First-principles data

formula & space group & case & theory & remark & result & expt. \\
\hline
Na$_{3}$VO$_{4}$ & I$\bar{4}$2m & (100) facet, 7.5 Å slab & PET-OMat-S+D3(BJ) (machine-learned potential) & - & specific surface energy 1.03 J/m² & - \\
Hg$_{2}$Zn$_{3}$S$_{2}$Te$_{3}$ & Cm & - & HSE06+D3(BJ) & - & calculated highest occupied to lowest unoccupied eigenvalue gap 0.107 eV & - \\
A15 Mo$_{3}$Ge & - & tin at the germanium position (Sn$_\text{Ge}$), 1 in every 8 substituted & DFT-r2SCAN & - & density of states N(E) averaged over approximately E$_{F}$ ± 0.4 eV 0.489 states/eV per atom & - \\
TaNbC$_{2}$ & P3m1 & neutral tantalum-on-niobium antisite defect (Ta$_\text{Nb}$), 36-atom supercell, referenced to the pure elements & DFT-PBEsol & - & formation enthalpy -0.07 eV & - \\
SnSTe & P3m1 & free-standing 2D crystal, 1 ML & DFT (LDA) & doubtful: it includes the strain energy of another functional's geometry & E$_{form}$ -0.17 eV/atom & - \\
orthorhombic BaCl$_{2}$ & - & (001) facet, 18.7 Å slab & PET-OMat-S (machine-learned potential) & - & specific surface energy 0.21 J/m² & - \\
Co$_{4}$Pt$_{2}$Ni & C2/m & (100) facet, 12.7 Å slab & optB88-vdW & - & WF 4.88 eV & - \\
LiB2C4 & Cmmm & neutral B vacancy, 28-atom cell & PBE+D3(BJ) & - & density of states N(E) averaged over approximately E$_{F}$ ± 0.4 eV 0.117 states/eV per atom & - \\
In$_{2}$AlP$_{2}$Sb & Imm2 & (010) facet, 8.5 Å slab & PET-OMat-S (machine-learned potential) & - & specific surface energy 0.54 J/m² & - \\
TiGeSi & C2/c & (001) surface, 10.8 Å film & DFT-PBEsol & - & specific surface energy 1.91 J/m² & - \\
MgGeN$_{2}$ & R3m & (11$\bar{2}$0) facet, 6.4 Å slab & DFT-PBEsol & - & valence band maximum below the vacuum level 5.09 eV & - \\
W$_{2}$Mo$_{2}$S$_{5}$Se$_{3}$ & - & iodine at the selenium position (I$_\text{Se}$) (site 2 of 3) in a sheet, with 11.1% iodine & DFT (LDA) & doubtful & valence band maximum below the vacuum level 4.16 eV & - \\
HfCoSi & F$\bar{4}$3m & (110) facet, 6.1 Å slab & r2SCAN+rVV10 & doubtful & WF 4.13 eV & - \\
Cd4Se3S & P-43m & - & PET-OMAD-S (machine-learned potential) & - & frequency of the highest optical mode at Γ in the computed cell 252.5 cm-1; energy of mixing ΔE$_{mix}$ (reference states: CdSe and CdS, both in space group F$\bar{4}$3m) 3.763 meV per atom & - \\
MgZn$_{3}$O$_{4}$ & I$\bar{4}$2m & neutral oxygen-site vacancy (V$_\text{O}$), +2.4% biaxial (001) strain, 32-atom supercell, elemental reference states & SevenNet-0 (machine-learned potential) & - & formation enthalpy 5.03 eV & - \\
Na$_{3}$TaSb$_{2}$O$_{9}$ & P$\bar{3}$m1 & - & SevenNet-l3i5 (machine-learned potential) & - & Hill shear modulus 106.7 GPa; modulus of elasticity (Hill average) 265.1 GPa; frequency of the highest optical mode at Γ in the computed cell 904.1 cm-1; Poisson's ratio (Voigt–Reuss–Hill average) 0.242; polycrystalline longitudinal sound velocity 7.442 km/s; S-wave velocity of the polycrystalline material 4.342 km/s & - \\
HfZrN2 & I41/amd & (001) surface, 9.0 Å film & vdW-DF-cx & - & density of states N(E) averaged over approximately E$_{F}$ ± 0.2 eV 0.356 states/eV per atom & - \\
AlGaAs$_{2}$ & I$\bar{4}$m2 & mercury at the aluminum position (Hg$_\text{Al}$), 1 in every 8 substituted & DFT (LDA) & - & calculated highest occupied to lowest unoccupied eigenvalue gap 0.000 eV & - \\
SnO$_{2}$ & Cmmm & neutral oxygen-site vacancy (V$_\text{O}$) (site 2 of 2), (110)-oriented, in-plane biaxial strain of -2.4%, supercell size 24 atoms & DFT-PBE & - & calculated maximum bandgap in the neighbourhood of the Fermi energy 1.313 eV; calculated highest occupied to lowest unoccupied eigenvalue gap 1.313 eV & undoped SnO2 (rutile, P42/mnm): band gap = 3.7 eV (0 K) \\
Hf$_{2}$TiS$_{6}$ & P$\bar{3}$m1 & - & DFT (LDA) & - & calculated maximum bandgap in the neighbourhood of the Fermi energy 0.344 eV; calculated highest occupied to lowest unoccupied eigenvalue gap 0.344 eV & - \\
CoNiAs$_{2}$ & P$\bar{3}$m1 & (11$\bar{2}$0) facet, 3.6 Å slab & DFT-PBE & - & specific surface energy 0.54 J/m² & - \\
CaBi2O4 & Imma & Sb substituting for Bi (4-fold site), 1 in 8 & DFT-PBE & - & calculated maximum bandgap in the neighbourhood of the Fermi energy 1.696 eV; calculated highest occupied to lowest unoccupied eigenvalue gap 1.696 eV & - \\
SnSSe & I41md & (110) surface, 7.9 Å film & DFT-HSE06 & - & electron affinity (EA) 4.82 eV & - \\
SnGe$_{3}$Te$_{4}$ & Cm & neutral tin-site vacancy (V$_\text{Sn}$), supercell size: 32 atoms & DFT-PBEsol & - & mean radial shift ⟨Δr⟩ of the defect's first neighbours (negative if inward) -0.044 Å; max. displacement of host atoms 0.356 Å & - \\